Calculated properties

Q: What does r2SCAN meta-GGA give for polar orthorhombic (Pca21) HfO2 with Sc on 18.8% of the cation sites and compensating vacancies on 4.69% of the O sites (no applied stress, one SQS realization with cell contents Hf26Sc6O61) (remark: not checked against measurements; the polar phase is strongly distorted; a more distorted form of the stress-free polar phase is lower)?
A: The mean optical permittivity is 4.62.

Task: estimate the DFT-LDA result for Mo-doped monoclinic ZrO2 (P21/c) with 6.25% of cation sites doped and charge-compensating cation vacancies on 3.12% of cation sites (no applied stress, one SQS realization with cell contents Zr29Mo2O64) (remark: not checked against measurements).
Answer: mean optical permittivity 5.52

Q: What does r2SCAN+rVV10 give for monoclinic Hf0.5Zr0.5O2, space group P21/c, with Gd on 12.5% and Ta on 12.5% of cation sites (no applied stress, one SQS realization with cell contents Hf12Zr12Gd4Ta4O64) (remark: not checked against measurements)?
A: The mean optical permittivity is 4.80.

Q: What does r2SCAN+rVV10 give for monoclinic (P21/c) HfO2 with Cr on 6.25% of the cation sites and compensating vacancies on 1.56% of the O sites (stress-free, one quasi-random Hf30Cr2O63 cell) (remark: not checked against measurements)?
A: The mean optical permittivity is 4.60.

Q: What does HSE06 hybrid DFT give for Ce-doped monoclinic (P21/c) HfO2 with 6.25% of the cation sites substituted, the dopants filling adjacent cation planes in turn, normal to the polar phase's c axis (Hf30Ce2O64 cell at its equilibrium lattice parameters) (remark: not checked against measurements)?
A: The mean optical permittivity is 4.33.

Task: estimate the DFT (PBEsol) result for t-phase Hf0.5Zr0.5O2 (space group P42/nmc) with 3.12 cation% Gd and 3.12 cation% Ta (no applied stress, one SQS realization with cell contents Hf15Zr15GdTaO64) (remark: not checked against measurements; the cell is held, and may deform if free).
Answer: mean optical permittivity 5.38

Task: estimate the r2SCAN+rVV10 result for P42/nmc tetragonal ZrO2, La on 12.5% of cation sites, compensating O vacancies on 3.12% of O sites (epitaxial constraint: polar phase (001), biaxial strain +2%, orientation of lowest energy for this phase, 1 SQS, Zr28La4O62) (remark: not checked against measurements; the tetragonal cell is distorted, and is tetragonal only on average).
Answer: mean optical permittivity 4.92

Task: estimate the HSE06 hybrid DFT result for HfO2 in the monoclinic P21/c phase with cation-site fractions of 6.25% Al and 3.12% Ti and a compensating O-site vacancy fraction of 1.56% (no applied stress, one SQS realization with cell contents Hf29Al2TiO63) (remark: not checked against measurements).
Answer: mean optical permittivity 4.21

Task: estimate the HSE06 hybrid DFT result for tetragonal HfO2 (P42/nmc) whose cation sites are 6.25% Gd and 3.12% Si and whose O sites are 1.56% vacant for charge compensation (no applied stress, one SQS realization with cell contents Hf29Gd2SiO63) (remark: not checked against measurements; the tetragonal cell is distorted, and is tetragonal only on average; the cell is held, and may deform if free).
Answer: mean optical permittivity 4.35

Q: What does r2SCAN+rVV10 give for tetragonal (P42/nmc) ZrO2 with Te on 6.25% of the cation sites (stress-free, one quasi-random Zr30Te2O64 cell) (remark: not checked against measurements)?
A: The mean optical permittivity is 5.22.

Q: What does DFT-LDA give for 6.25 cat.% La-doped tetragonal Hf0.5Zr0.5O2 (P42/nmc) with 1.56% compensating plus 3.12% uncompensated vacancies on the O sites (no applied stress, one SQS realization with cell contents Hf15Zr15La2O61) (remark: not checked against measurements; the tetragonal cell is distorted, and is tetragonal only on average)?
A: The mean optical permittivity is 5.92.

Q: What does r2SCAN+rVV10 give for monoclinic (P21/c) ZrO2 with Zn on 3.12% of the cation sites and compensating vacancies on 1.56% of the O sites (stress-free, one quasi-random Zr31ZnO63 cell) (remark: not checked against measurements)?
A: The mean optical permittivity is 4.84.